DFT results

At the DFT (PBE) level, hafnyl fluoride (No. 14) shows a net spin moment of 0.00 μB per atom. At the r2SCAN meta-GGA level, Na$_{2}$AgF$_{4}$ (No. 64) shows a net spin moment of 0.00 μB per atom.